Calculated properties

According to PET-OMat-S (machine-learned potential), an Au(Ge) center in α-PbO2-type germanium oxide (Pbcn, no. 60) (site fraction 1/16) has an energy of substitution of 6.29 eV. At the TM level, P substituting for Se (site 1 of 5) in HfSSe (P1) (1 in 10) (remark: doubtful: it includes the strain energy of another functional's geometry) shows an energy of substitution of 2.13 eV.